First-principles data

crystal, space group, system, theory, remark, WF [eV]
GeP, -, "Te substituting for P (site 1 of 3) in a sheet, 1 in 18", GGA-PBE, doubtful, 4.16
TiNbGeSi3, C2, "(100) surface, 4.2 Å film", r²SCAN, -, 4.44
CaPd2Si2, I4/mmm, "(100) surface, 8.3 Å film", PBE+D2, -, 4.12
NbP, I41md, "(110) surface plane, 7.0 Å thick layer", PW91, -, 3.94
Ti3Se4, P63/m, "(0001) surface plane, 7.1 Å thick layer", LDA, -, 4.79
TaSSe, R3m, "two-dimensional (2D) nanosheet, 2-layer", LDA, doubtful, 6.06
ordered W0.5Mo0.5Te2, Pmn21, "two-dimensional (2D) nanosheet, layer count 1", optB86b-vdW, -, 4.60
Ti2AgIn, P4mm, "(110) surface, 9.3 Å film", RPBE, -, 3.94
Ti2Al2CN, Imm2, "(010) surface plane, 6.2 Å thick layer", GGA-PBE, -, 3.83
CoNiSi4, I41/amd, "(110) surface plane, 3.8 Å thick layer", r²SCAN, -, 4.69
PtCu3, P2/m, "(100) surface plane, 12.6 Å thick layer", LDA, -, 5.27
TaWGe2Si2, Amm2, "(010) surface plane, 9.3 Å thick layer", LDA, -, 4.56
CrGeTe2, Pnnm, "(001) surface plane, 8.1 Å thick layer", HSE, doubtful: this k-mesh is coarse for a metal, 4.73
RuRh, R-3m, "(11-20) surface plane, 4.0 Å thick layer", GGA-PBEsol, -, 4.57
MgCuClBr3, Cm, "two-dimensional (2D) nanosheet, layer count 1", PBE+D3(BJ), doubtful, 6.45
LiMg2, P-3m1, "(10-10) surface plane, 10.9 Å thick layer", GGA-PBEsol, -, 3.55